Simulation summary

According to HSE06 ΔSCF on r2SCAN geometries, N on the S site neighboring the S vacancy (N<sub>S</sub>–V<sub>S</sub>) in 2H-WS<sub>2</sub> (2H polytype, at the measured lattice, charge +1, atom: W with 1 N at 1.94 Å and 4 S at 2.37 to 2.38 Å, 1.9 Å from the defect) (remark: such values missed their lab check, which had only other elements) has a W 4f core-level shift relative to the perfect crystal of 0.71 eV. According to LAK ΔSCF on r2SCAN geometries, a W atom (bonded to 2 O at 2.13 to 2.17 Å, 1 Cl at 2.44 Å and 7 W at 2.62 to 3.27 Å; bonded to the added Cl; in the electrode's outer plane that the polarization points towards) at Cl on O's site (1.5 Å into the orthorhombic Hf0.5Zr0.5O2 from the electrode's outer plane that the polarization points towards) in a stack of orthorhombic Hf<sub>0.5</sub>Zr<sub>0.5</sub>O<sub>2</sub> film between (001)-oriented tungsten electrodes, with 6.0 extra oxygen atoms per square nanometer (remark: atoms' shifts narrowly missed their lab check; one small model of the interface; the stack has a lower, rebuilt form; includes a wider rearrangement of the stack) has a W 4f core-level shift relative to the same atom in the defect-free structure of -0.20 eV. At the HSE06 ΔSCF on r2SCAN geometries level, W on In's site next to a vacancy of In in bixbyite In2O3 in Ia-3 (charge 0, on the In site with 6 O at 2.18 Å and the In site with 6 O at 2.13 to 2.23 Å, atom: W with 6 O at 1.81 to 2.15 Å, part of the defect) (remark: such values missed their lab check, which had only other elements) shows a ΔE<sub>B</sub>(W 4f) relative to W_In (q = +3) of -1.14 eV. According to HSE06 ΔSCF on HSE06+D3(BJ) geometries, a W atom (bonded to 5 Se at 2.47 to 2.55 Å; 2.6 Å from the defect's centre; 3.0 Å into the monolayer WSe2 from the interface) at a Se vacancy (charge -2; 1.6 Å into the monolayer WSe2 from the interface) in a stack of monolayer WSe<sub>2</sub> capped with amorphous HfO<sub>2</sub> (remark: atoms' shifts narrowly missed their lab check; one small model of the interface) has a core-level W 4f binding-energy shift (relative to the mean line inside the monolayer WSe2 without the defect) of -1.31 eV. At the HSE06 ΔSCF on r2SCAN geometries level, N on the Se site neighboring the H interstitial (N<sub>Se</sub>–H<sub>i</sub>) in 2H-WSe<sub>2</sub> (2H polytype, at the measured lattice, charge 0, atom: W with 1 N at 2.10 Å and 5 Se at 2.53 Å, 2.1 Å from the defect) (remark: such values missed their lab check, which had only other elements) shows a W 4f core-level shift relative to the perfect crystal of 0.12 eV. At the r2SCAN ΔSCF level, N on the O site neighboring W on the Hf site (N<sub>O</sub>–W<sub>Hf</sub>) in HfZrO<sub>4</sub> in #7 (polar orthorhombic phase, Hf and Zr in alternate (001) planes, charge +1, on the O site with 2 Hf at 2.04 to 2.13 Å and 1 Zr at 2.17 Å, atom: W with 1 N at 1.76 Å and 6 O at 1.99 to 2.36 Å, part of the defect) (remark: such values missed their lab check, which had only other elements) shows a ΔE<sub>B</sub>(W 4f) relative to W_Hf (q = +2) of -1.28 eV, an initial-state W 4f binding-energy shift with respect to the W_Hf defect with charge +2 of -1.35 eV and a final-state component of the W 4f CLS (vs. W_Hf with q = +2) of 0.07 eV.